Calculated properties

r2SCAN gives FeRh2Pd intermetallic (space group #123) a quadrupole coupling size (Pd) of 34.7 MHz and a highest NQR line (Pd) of 10.3 MHz.
r2SCAN gives the yttrium tantalum niobium germanide Y2TaNbGe2 (space group #115) a quadrupole coupling size (Ge) of 1.40 MHz and a highest NQR line (Ge) of 0.230 MHz.